ordered In0.6Ga0.4N (C2/m) by DFT (r2SCAN) => electron effective mass 0.11 electron masses
Al1 Li7 (P-1), at the lattice parameters of Ag7Al by HISS => calculated band gap 0.00 eV
KTO (Pm-3m) by DFT (LDA) => Poisson's ratio (Hill average) 0.242, longitudinal speed of sound in a polycrystal 7.442 km/s, transverse speed of sound in a polycrystal 4.339 km/s, elastic Debye temperature 622.1 K; vs experimental value: Poisson's ratio 0.27, Debye temperature 594 K (cubic perovskite, from elastic constants)
CaIn2I4 (C2/m) by hybrid DFT (HSE06) => electron effective mass 0.61 electron masses
Cr1 In1 Pt2 (P4/mmm), -1.2% (001) biaxial strain by DFT-PBEsol => magnetic moment 0.00 μB per atom
2H-tungsten disulfide (P63/mmc), [11-20], [1-100] shear strain component = +1.2% by DFT (LDA) => calculated band gap 1.02 eV; vs experimental value: unstrained WS2 (P63/mmc): band gap 1.35 eV (indirect, bulk)
In1 O4 Sc1 Zn1 (R3m) by PET-OMAD-S (machine-learned potential) => volume 12.5 Å³ per atom
Ga3 Te4 (C2/m) by DFT-PBEsol => lattice constant a 13.48 Å, lattice constant b 4.226 Å, lattice constant c 7.055 Å, density 6.195 g/cm³, mean distance to the nearest neighbour 2.687 Å, β of the conventional cell 106.3 °